Q: What does PBEsol give for In3GaAl2As6 (Pmm2)?
A: The formation energy is -0.28 eV per atom.

Task: estimate the r²SCAN result for Ac2NOBr (I-4m2).
Answer: lattice constant a 4.276 Å, lattice constant c 13.83 Å, density 7.410 g/cm³, mean distance to the nearest neighbour 2.713 Å and mean distance from Br to its 22 nearest neighbours 4.052 Å

Q: What does EV93 give for ordered K2S0.5Se0.5 (R-3m)?
A: The calculated band gap is 2.91 eV.

Task: estimate the HSE06 result for corundum-type Mn2O3 (R-3c).
Answer: formation energy -1.70 eV per atom
Experimentally, Mn2O3 (phase not stated) has a formation enthalpy of -233 kcal/mol (298 K).